{"formula": "CH3OH(ads) → CH3O(ads) + H(ads) on Rh(111) with 1.3 nm⁻² of preadsorbed hexafluoroacetylacetonate", "case": "1.57 nm² cell, hfac: hexafluoroacetylacetonate", "xc": "RPBE//rev-vdW-DF2", "remark": "not checked against measurements", "surface reaction energy ΔE, each adsorbate in its own cell [eV]": 0.26}
{"formula": "amorphous Si3N4 slab bearing 4.3 NH2 and 4.3 NH per square nanometer of surface", "case": "etch step (*N)2(*NH)SiF + HCl(g) → (*N)(*NH)SiClF + *NH (HCl breaking the Si-N back bond (to *N)), 1.16 nm² slab cell, reaction at the Si with starting bonds of 1.61 Å to F and 1.70, 1.78 and 1.82 Å to N, of which the 1.78 Å one is cleaved", "xc": "HSE06-D3(BJ)//r²SCAN+rVV10", "remark": "not checked against measurements; its edge-sharing tetrahedra may be unusually reactive; one patch of a glass that a learned potential made; one site of one small amorphous model; the surface is metastable, as it has a lower form", "ΔE (separated reactants → product) [eV]": -0.97}
{"formula": "NH2* + O* -> NH* + OH* step on the Si-terminated Mo5Si3(110) slab", "xc": "rev-vdW-DF2", "remark": "not checked against measurements", "surface reaction energy ΔE, each adsorbate in its own cell [eV]": 0.51}
{"formula": "otherwise clean Si0.5Ge0.5(001)-2×1", "case": "reaction Cl* + H* → HCl(g) (recombinative desorption) at the two atoms of one dimer (Si-Cl and Si-H), 2.46 nm² cell", "xc": "r²SCAN+rVV10", "remark": "not checked against measurements; one random arrangement of the alloy", "E_rxn to fully separated products [eV]": 2.86}
{"formula": "the reaction CH3C(CH2)CH3* → CH3C(CH2)CH2* + H* on Al/Ru-terminated RuAl(110)", "xc": "RPBE//rev-vdW-DF2", "remark": "not checked against measurements", "surface reaction energy ΔE, each adsorbate in its own cell [eV]": -0.33}
{"formula": "Nb2O5 (amorphous)", "case": "reaction Nb-O + NH3 → Nb-NH2 + H-O of one molecule with one Nb-O bond, lowest identified by screening such bonds", "xc": "PBE0-D3(BJ) on r²SCAN+rVV10 geometries", "remark": "the same calculation in r2SCAN+rVV10 missed its lab check on reaction energies; a learned potential made the glass; the search is unsure in glasses with a metal", "overall reaction energy from the free gas molecule and guest-free glass to the product (negative if downhill) [eV]": -1.17}
{"formula": "(101) surface of α-cristobalite SiO2 with 4.9 Q³ silanols per nm²", "case": "reaction O-AlMeCl* + H2O → O-AlMe(OH)* + HCl (co-reactant's ligand exchange; following O-H* + AlMe2Cl → O-AlMeCl* + CH4; the grafted Al is bonded to one O and one OH of the surface), simulation cell of area 1.63 nm²", "xc": "HSE06-D3(BJ)//r²SCAN+rVV10 with a CCSD(T) cluster correction", "remark": "not checked against measurements", "overall reaction energy ΔE (isolated reactants → isolated products) [eV]": 0.14, "E(adsorbed products before desorption) − E(separated reactants) [eV]": -0.14, "energy required to desorb the gaseous product [eV]": 0.28}
{"formula": "GeSe2 (amorphous)", "case": "reaction Ge-Se + HBr → Ge-Br + H-Se of one molecule with one Ge-Se bond, lowest identified by screening such bonds", "xc": "r²SCAN+rVV10", "remark": "this method missed its lab check on reaction energies; a learned potential made the glass", "overall reaction energy from the free gas molecule and guest-free glass to the product (negative if downhill) [eV]": -0.22}
{"formula": "organosilicate glass (SiCOH) with one methyl group to three Si (modelled as Si30C10O55H30)", "case": "reaction Si-CH3 + CH3OH → Si-OCH3 + CH4 of one molecule with one Si-CH3 bond, at one 1.83 Å bond picked as typical, with the attacked Si bonded to O at 1.61, O at 1.63, O at 1.65 and C at 1.83 Å, and the leaving C to 3 H and 1 Si at angles of 110°, 111° and 112° to the bond", "xc": "r²SCAN on r²SCAN+rVV10 geometries", "remark": "the same calculation in r2SCAN+rVV10 missed its lab check on reaction energies; the glass is a bond-switching model", "E_products − E_reactants (free molecule and empty glass as reactants, byproduct removed to the gas phase) [eV]": -1.19}
{"formula": "splitting of surface-bound PtO(acac) into PtO* and acac* at Pt(111)", "case": "acac: acetylacetonate", "xc": "RPBE//rev-vdW-DF2", "remark": "this method puts whole depositions too far uphill", "surface reaction energy ΔE, each adsorbate in its own cell [eV]": 0.27}
{"formula": "otherwise H-covered Ge(001)-2×1", "case": "reaction SnH3* + H* → SnH2* + H2(g) (elimination from an adsorbed fragment; the group's H leaves with the other site's H) at neighbouring atoms of two dimers in one row (Ge-SnH3 and Ge-H), 2.56 nm² cell", "xc": "rev-vdW-DF2//r²SCAN+rVV10", "remark": "not checked against measurements", "E_rxn to fully separated products [eV]": 0.28, "reaction energy ΔE before by-product desorption, products adsorbed [eV]": 0.22, "ΔE_des of the gaseous product [eV]": 0.06}
{"formula": "5-coordinated surface site of GaF3 (01-12)", "case": "ligand transfer F* + SOCl2 → Cl* + SOFCl, which hands Cl to a top Ga atom (originally bonded to 5 F), cell area 2.01 nm²", "xc": "r²SCAN+rVV10", "remark": "not checked against measurements; the ligand ends on another atom", "overall reaction energy, separated reactants to separated products [eV]": -0.26, "energy change on desorption of the gaseous product [eV]": 0.54}
{"formula": "dissociation of adsorbed SiHC(CH3)(NCH3)2 into adsorbed SiC(CH3)(NCH3)2 and H on Ni/Si-terminated NiSi(010) (b < a < c setting)", "xc": "rev-vdW-DF2", "remark": "not checked against measurements; the surface itself rearranges; a pose that displaces a surface atom is lower", "surface reaction energy ΔE, each adsorbate in its own cell [eV]": -0.02}
{"formula": "uncovered W(110) surface", "case": "reaction WF4* → WF3* + F* (further dissociation; following WF6 → WF5* + F* and then WF5* → WF4* + F*; the grafted W is bonded to four W of the surface), surface supercell of 1.13 nm²", "xc": "rev-vdW-DF2//r²SCAN+rVV10", "remark": "not checked against measurements", "ΔE_rxn [eV]": -0.17, "ΔEr to the product at the lowest-energy site found [eV]": -0.30}
{"formula": "OCHCC(O)O* dissociation into CC(O)O* and HCO* on Ir(100)", "xc": "rev-vdW-DF2", "remark": "not checked against measurements", "surface reaction energy ΔE, each adsorbate in its own cell [eV]": 0.16}
{"formula": "dissociation of adsorbed CH3OH into adsorbed CH3O and H on N(CH3)2-precovered Mo(321) (3.6 N(CH3)2 per nm²)", "case": "A = 1.11 nm²", "xc": "RPBE//rev-vdW-DF2", "remark": "not checked against measurements", "surface reaction energy ΔE, each adsorbate in its own cell [eV]": -1.65}
{"formula": "elementary step CH3C(CH2)NCCH3* → CH3CNC(CH2)CH2* + H* at the Co/Si-terminated (110) surface of CoSi2", "xc": "RPBE//rev-vdW-DF2", "remark": "not checked against measurements; the surface itself rearranges", "surface reaction energy ΔE, each adsorbate in its own cell [eV]": 0.32}
{"formula": "dissociation of adsorbed CH3CH2I into adsorbed C2H5 and I on CH3-precovered Ru(0001) (5.9 CH3 per nm²)", "case": "A = 1.02 nm²", "xc": "r²SCAN+rVV10//rev-vdW-DF2", "remark": "not checked against measurements", "surface reaction energy ΔE, each adsorbate in its own cell [eV]": -1.75}
{"formula": "clean m-HfO2(001)", "case": "etch step *HfBr2 + HBr(g) → *HfBr2-Br + H (on 1 O), where Br is shared with Hf (HBr splitting its H-Br bond; once the site has reacted with 2 HBr), cell area 1.06 nm²", "xc": "HSE06-D3(BJ)//r²SCAN+rVV10", "remark": "not checked against measurements; other bonds change too; the product isn't quite the equation's; the surface is metastable, as it has a lower form", "ΔE_rxn (separated reactants → product) [eV]": -1.52}
{"formula": "non-crystalline SiOCN with 11 atom % H (represented by Si40O40N18C10H14)", "case": "reaction Si-C + HCl → Si-Cl + H-C of one molecule with one Si-C bond, scission of a representative 1.88 Å bond, with 2 O and 2 C around the attacked silicon and 2 H and 2 Si around the leaving carbon, whose other bonds lie 106°, 107° and 120° from it", "xc": "PBE0-D3(BJ) on r²SCAN+rVV10 geometries", "remark": "the same calculation in r2SCAN+rVV10 missed its lab check on reaction energies; the glass is a bond-switching model", "overall reaction energy from the free gas molecule and guest-free glass to the product (negative if downhill) [eV]": -0.11}
{"formula": "H elimination from adsorbed CNH to adsorbed CN on Si-terminated IrSi(011) (lattice axes b < a < c) carrying 15.3 preadsorbed Si/nm²", "case": "A = 1.57 nm²", "xc": "r²SCAN+rVV10//rev-vdW-DF2", "remark": "not checked against measurements; the surface itself rearranges; an adsorbed state may be short-lived; the layer is metastable", "surface reaction energy ΔE, each adsorbate in its own cell [eV]": -0.39}
{"formula": "the reaction SiBrCl3* → SiBrCl2* + Cl* on Si-terminated ZrSi2(021) (axes c < a < b)", "xc": "r²SCAN+rVV10//rev-vdW-DF2", "remark": "not checked against measurements", "surface reaction energy ΔE, each adsorbate in its own cell [eV]": -1.80}
{"formula": "bare Co(0001)", "case": "reaction WF5* → WF4* + F* (further dissociation; following WF6 → WF5* + F*; the grafted W is bonded to five Co of the surface), 0.84 nm² cell", "xc": "rev-vdW-DF2//r²SCAN+rVV10", "remark": "not checked against measurements", "ΔE_rxn [eV]": -0.24, "ΔEr to the product at the lowest-energy site found [eV]": -0.34}
{"formula": "the reaction SiH3* → SiH2* + H* on Si/Ti-terminated C54-TiSi2(131) (axes a < b < c)", "xc": "optB88-vdW//rev-vdW-DF2", "remark": "not checked against measurements", "surface reaction energy ΔE, each adsorbate in its own cell [eV]": -0.06}